Calculated properties

crystal, symmetry, case, functional, remark, isotropic hyperfine parameter a for ²⁷Al [MHz], ²⁷Al dipolar hyperfine coupling b (A_∥ = a_iso + 2b) [MHz]
theta-Al2O3, C2/m, "F on O's site next to Mg on Al's site, charge -1, spin 1/2, on the O site with 3 Al at a mean 1.83 Å and the Al site with 6 O at a mean 1.93 Å, about C1 symmetry, nucleus: Al with 4 O at 1.74 to 1.84 Å, 2.63 Å from the atom with the most spin", hybrid DFT (HSE06), this charge is never the stable one; the isotropic part lacks core polarization, 161, 13.7
wurtzite AlN, "P63mc, no. 186", "Be_Al–Ti_Al, charge +1, spin 1/2, about Cs symmetry, nucleus: Al with 4 N at 1.87 to 1.90 Å, 1.89 Å from the atom with the most spin, mean of 2 alike", hybrid DFT (HSE06), the isotropic part lacks core polarization, -27.3, 1.06